DFT results

HSE gives CdS4Y2 thiospinel a computed direct band gap of 2.10 eV and a computed band-gap energy (incl. SOC) of 2.08 eV.
r²SCAN gives CaZn5Ga7 (space group Imm2) an average volume per atom of 17.1 A^3/atom.
r²SCAN gives tetragonal Al3LaSc2 (space group P4/mmm, tetragonal) a shear elastic modulus of 39.3 GPa, a modulus of elasticity of 98.9 GPa, a ν of 0.26, a calculated density of 3.93 g/cc, a bulk modulus −V(∂P/∂V) of 67.9 GPa and a universal anisotropy index A^U of 4.1.
r2SCAN+rVV10 gives tetragonal Li2NaSe4V (space group I-42m, tetragonal) an average volume per atom of 24.6 A^3/atom.